DFT results

Crystal; System; Theory; Remark; Result
reaction Al(CH3)3* → Al(CH3)2* + CH3* on Al-terminated RuAl(100) precovered with 2.5 acac per nm²; 1.61 nm² cell, acac: acetylacetonate; harmonic transition-state theory on rev-vdW-DF2; "this method missed its lab check on clean surfaces' barriers; may be too fast, as any rise to the separated fragments isn't counted"; "log10(k_1/s⁻¹), forward step, T = 200 °C -3.8; log10(k_1/s⁻¹), forward step, T = 300 °C -1.0; log10(k_1/s⁻¹), forward step, T = 400 °C 0.9; log10(s_r) at 300 °C, with s_r the reactive sticking coefficient without blocking by the layer -7.1"
hydrogen transfer from adsorbed Ta(CH₃)₂(NH₃)Cl₂ to the N-terminated ε-TaN(101̄1) surface to form adsorbed Ta(CH₃)₂(NH₂)Cl₂; -; harmonic transition-state theory on rev-vdW-DF2; "this method missed its lab check on barriers; further bonds break past the saddle"; "log10(k_1/s⁻¹), forward step, T = 200 °C 4.3; log10(k_1/s⁻¹), forward step, T = 300 °C 5.8; log10(k_1/s⁻¹), forward step, T = 400 °C 6.8; log10 of the reverse rate coefficient in s⁻¹ per surface site at 300 °C, for unit coverages of the reacting species -3.8"
the reaction CH2N* → CH2* + N* on Al/Ir-terminated IrAl(110); -; harmonic transition-state theory on RPBE//rev-vdW-DF2; -; "log10(k_1/s⁻¹), forward step, T = 200 °C -8.3; log10(k_1/s⁻¹), forward step, T = 300 °C -4.5; log10(k_1/s⁻¹), forward step, T = 400 °C -1.8; log10 of the reverse rate coefficient in s⁻¹ per surface site at 300 °C, for unit coverages of the reacting species 2.4"
O₃* → O₂* + O* on Ru(101̄5); -; harmonic transition-state theory on r2SCAN+rVV10//rev-vdW-DF2; "the same calculation in rev-vdW-DF2 missed its lab check on barriers; it probably has a faster way to split; no saddle, as the path falls straight to the products; further bonds break past the saddle"; "log10(k_1/s⁻¹), forward step, T = 200 °C 10.0; log10(k_1/s⁻¹), forward step, T = 300 °C 10.4; log10(k_1/s⁻¹), forward step, T = 400 °C 10.7; log10 of the reverse rate coefficient in s⁻¹ per surface site at 300 °C, for unit coverages of the reacting species -19.7; common logarithm of the reaction probability per molecule striking the surface from the gas at 300 °C 0.0"
HCO(ad) → CO(ad) + H(ad) on β-Mo₂N(001) (Mo/N-terminated); -; harmonic transition-state theory on optB88-vdW//rev-vdW-DF2; the same calculation in rev-vdW-DF2 missed its lab check on barriers; "log10(k_1/s⁻¹), forward step, T = 200 °C 9.8; log10(k_1/s⁻¹), forward step, T = 300 °C 10.4; log10(k_1/s⁻¹), forward step, T = 400 °C 10.8; log10 of the reverse rate coefficient in s⁻¹ per surface site at 300 °C, for unit coverages of the reacting species 8.0"
CH₃N(CH₃)CH₂C(CH₃)(O)O* → CH₃N(CH₃)CHC(CH₃)(O)O* + H* on Cu(111); -; harmonic transition-state theory on optB88-vdW//rev-vdW-DF2; the same calculation in rev-vdW-DF2 missed its lab check on barriers; "log10(k_1/s⁻¹), forward step, T = 200 °C 5.2; log10(k_1/s⁻¹), forward step, T = 300 °C 6.8; log10(k_1/s⁻¹), forward step, T = 400 °C 7.9; log10 of the reverse rate coefficient in s⁻¹ per surface site at 300 °C, for unit coverages of the reacting species 11.1"
SiH₃N(CH₃)₂* → SiH₂N(CH₃)₂* + H* on W(110); -; harmonic transition-state theory on optB88-vdW//rev-vdW-DF2; "the same calculation in rev-vdW-DF2 missed its lab check on barriers; it probably has a faster way to split"; "log10(k_1/s⁻¹), forward step, T = 200 °C 12.5; log10(k_1/s⁻¹), forward step, T = 300 °C 12.6; log10(k_1/s⁻¹), forward step, T = 400 °C 12.7; log10 of the reverse rate coefficient in s⁻¹ per surface site at 300 °C, for unit coverages of the reacting species 10.1; common logarithm of the reaction probability per molecule striking the surface from the gas at 300 °C 0.0"
reaction Al(C2H5)(Cp)* → Al(C2H5)* + (Cp)* on Al/Co-terminated CoAl(110); -; harmonic transition-state theory on RPBE//rev-vdW-DF2; -; "log10(k_1/s⁻¹), forward step, T = 200 °C 9.9; log10(k_1/s⁻¹), forward step, T = 300 °C 10.6; log10(k_1/s⁻¹), forward step, T = 400 °C 11.0; log10 of the reverse rate coefficient in s⁻¹ per surface site at 300 °C, for unit coverages of the reacting species 9.5"
the reaction CH2C* → CH2* + C* on Al-terminated γ-TiAl(110); -; harmonic transition-state theory on optB88-vdW//rev-vdW-DF2; the same calculation in rev-vdW-DF2 missed its lab check on barriers; "log10(k_1/s⁻¹), forward step, T = 200 °C -1.0; log10(k_1/s⁻¹), forward step, T = 300 °C 1.4; log10(k_1/s⁻¹), forward step, T = 400 °C 3.0; log10 of the reverse rate coefficient in s⁻¹ per surface site at 300 °C, for unit coverages of the reacting species -1.1"
Ir(CH₂CHCH₂)(CO)* → Ir(CH₂CHCH₂)* + CO* step on the Si-terminated IrSi(011) surface, indexed with b < a < c; -; harmonic transition-state theory on RPBE//rev-vdW-DF2; the barrier may be too low, as DFT didn't follow the whole path; "log10(k_1/s⁻¹), forward step, T = 200 °C 7.0; log10(k_1/s⁻¹), forward step, T = 300 °C 8.0; log10(k_1/s⁻¹), forward step, T = 400 °C 8.7; log10 of the reverse rate coefficient in s⁻¹ per surface site at 300 °C, for unit coverages of the reacting species 9.4"
decomposition of adsorbed Mo(PF₂)₂(PF₃) to adsorbed Mo(PF₂)(PF₃) and adsorbed PF₂ on the Mo(110) surface; -; harmonic transition-state theory on RPBE//rev-vdW-DF2; "a ligand is bound by another atom than usual; further bonds break past the saddle"; "log10(k_1/s⁻¹), forward step, T = 200 °C 6.4; log10(k_1/s⁻¹), forward step, T = 300 °C 7.5; log10(k_1/s⁻¹), forward step, T = 400 °C 8.3"
F atom transfer from adsorbed Al(CH₃)₂ClF to the Al-terminated Al₃Ti(110) surface, leaving Al(CH₃)₂Cl*; -; harmonic transition-state theory on RPBE//rev-vdW-DF2; -; "log10(k_1/s⁻¹), forward step, T = 200 °C 0.9; log10(k_1/s⁻¹), forward step, T = 300 °C 3.1; log10(k_1/s⁻¹), forward step, T = 400 °C 4.6"
*HCN → *CN + *H on the Ni/Si-terminated NiSi(111) facet; -; harmonic transition-state theory on optB88-vdW//rev-vdW-DF2; the same calculation in rev-vdW-DF2 missed its lab check on barriers; "log10(k_1/s⁻¹), forward step, T = 200 °C -0.3; log10(k_1/s⁻¹), forward step, T = 300 °C 2.1; log10(k_1/s⁻¹), forward step, T = 400 °C 3.9; log10 of the reverse rate coefficient in s⁻¹ per surface site at 300 °C, for unit coverages of the reacting species 3.2; common logarithm of the reaction probability per molecule striking the surface from the gas at 300 °C 0.0"
*CH₃NCH₂ → *CH₃NCH + *H on the Co/Si-terminated CoSi(100) facet; -; harmonic transition-state theory on RPBE//rev-vdW-DF2; -; "log10(k_1/s⁻¹), forward step, T = 200 °C 9.1; log10(k_1/s⁻¹), forward step, T = 300 °C 9.9; log10(k_1/s⁻¹), forward step, T = 400 °C 10.5; log10 of the reverse rate coefficient in s⁻¹ per surface site at 300 °C, for unit coverages of the reacting species 9.6; common logarithm of the reaction probability per molecule striking the surface from the gas at 300 °C -1.0"
the reaction Mo(CO)3* → Mo(CO)2* + CO* on Si-terminated hexagonal MoSi2(10-11); -; harmonic transition-state theory on RPBE//rev-vdW-DF2; no saddle, and the path may rise further; "log10(k_1/s⁻¹), forward step, T = 200 °C 4.9; log10(k_1/s⁻¹), forward step, T = 300 °C 6.4; log10(k_1/s⁻¹), forward step, T = 400 °C 7.4"
Cp(ads) → cyclo[CCHCHCHCH](ads) + H(ads) on NiAl(110) (Al/Ni termination); -; harmonic transition-state theory on RPBE//rev-vdW-DF2; the barrier may be too low, as DFT didn't follow the whole path; "log10(k_1/s⁻¹), forward step, T = 200 °C 6.2; log10(k_1/s⁻¹), forward step, T = 300 °C 7.7; log10(k_1/s⁻¹), forward step, T = 400 °C 8.7; log10 of the reverse rate coefficient in s⁻¹ per surface site at 300 °C, for unit coverages of the reacting species 9.4"
reaction Cu(dmap)* → Cu(CH3N(CH3)CH2CH(CH2)O)* + H* on Al-terminated θ-CuAl2(001); dmap: 1-dimethylamino-2-propoxide; harmonic transition-state theory on RPBE//rev-vdW-DF2; -; "log10(k_1/s⁻¹), forward step, T = 200 °C -3.3; log10(k_1/s⁻¹), forward step, T = 300 °C -0.4; log10(k_1/s⁻¹), forward step, T = 400 °C 1.6; log10 of the reverse rate coefficient in s⁻¹ per surface site at 300 °C, for unit coverages of the reacting species 1.3"
Rh(acac)2 → Rh(acac) + acac (all species adsorbed on Rh(111)); acac: acetylacetonate; harmonic transition-state theory on RPBE//rev-vdW-DF2; DFT didn't follow the whole path; "log10(k_1/s⁻¹), forward step, T = 200 °C 5.8; log10(k_1/s⁻¹), forward step, T = 300 °C 7.3; log10(k_1/s⁻¹), forward step, T = 400 °C 8.3; log10 of the reverse rate coefficient in s⁻¹ per surface site at 300 °C, for unit coverages of the reacting species 7.4"
CHNH₂(a) → NH₂(a) + CH(a) at the Si-terminated TaSi₂(101̄2) surface; -; harmonic transition-state theory on optB88-vdW//rev-vdW-DF2; "the same calculation in rev-vdW-DF2 missed its lab check on barriers; the surface itself rearranges"; "log10(k_1/s⁻¹), forward step, T = 200 °C 3.6; log10(k_1/s⁻¹), forward step, T = 300 °C 5.3; log10(k_1/s⁻¹), forward step, T = 400 °C 6.5"
the reaction Ti(NH)I2* → TiI2* + NH* on N/Ti-terminated TiN(100); -; harmonic transition-state theory on r2SCAN+rVV10//rev-vdW-DF2; "the same calculation in rev-vdW-DF2 missed its lab check on barriers; the saddle has no imaginary mode on a rigid slab"; "log10(k_1/s⁻¹), forward step, T = 200 °C -14.0; log10(k_1/s⁻¹), forward step, T = 300 °C -9.3; log10(k_1/s⁻¹), forward step, T = 400 °C -6.0; log10 of the reverse rate coefficient in s⁻¹ per surface site at 300 °C, for unit coverages of the reacting species 8.4"
the reaction CH3N(C)CHCN(C)CH3* → CH3N(C)CHC* + CH3NC* on Co(0001); -; harmonic transition-state theory on optB88-vdW//rev-vdW-DF2; the same calculation in rev-vdW-DF2 missed its lab check on barriers; "log10(k_1/s⁻¹), forward step, T = 200 °C 6.1; log10(k_1/s⁻¹), forward step, T = 300 °C 7.3; log10(k_1/s⁻¹), forward step, T = 400 °C 8.2; log10 of the reverse rate coefficient in s⁻¹ per surface site at 300 °C, for unit coverages of the reacting species 3.2"
the reaction O2* → 2 O* on Si-terminated Mo5Si3(110); -; harmonic transition-state theory on optB88-vdW//rev-vdW-DF2; "the same calculation in rev-vdW-DF2 missed its lab check on barriers; it probably has a faster way to split"; "log10(k_1/s⁻¹), forward step, T = 200 °C 13.0; log10(k_1/s⁻¹), forward step, T = 300 °C 13.1; log10(k_1/s⁻¹), forward step, T = 400 °C 13.1; log10 of the reverse rate coefficient in s⁻¹ per surface site at 300 °C, for unit coverages of the reacting species -25.3; common logarithm of the reaction probability per molecule striking the surface from the gas at 300 °C 0.0"
I atom transfer from adsorbed SiI₃N(CH₃)₂ to the Si-terminated Mo₃Si(110) surface, leaving SiI₂N(CH₃)₂*; -; harmonic transition-state theory on rev-vdW-DF2; "this method missed its lab check on barriers; an adsorbate has partly split; DFT didn't follow the whole path"; "log10(k_1/s⁻¹), forward step, T = 200 °C 9.5; log10(k_1/s⁻¹), forward step, T = 300 °C 10.3; log10(k_1/s⁻¹), forward step, T = 400 °C 10.9"
*CH₃CHCH → *CH₂CHCH + *H on the Al/Rh-terminated RhAl(110) facet; -; harmonic transition-state theory on RPBE//rev-vdW-DF2; -; "log10(k_1/s⁻¹), forward step, T = 200 °C 0.6; log10(k_1/s⁻¹), forward step, T = 300 °C 2.7; log10(k_1/s⁻¹), forward step, T = 400 °C 4.1; log10 of the reverse rate coefficient in s⁻¹ per surface site at 300 °C, for unit coverages of the reacting species 6.0"